First-principles data

According to LDA, Ca3AlGaAs4 in C2 (remark: doubtful: it includes the strain energy of another functional's geometry) has a Ca3Al2As4–Ca3Ga2As4 mixing energy (C2/c endmembers as reference) of 0.308 meV atom⁻¹.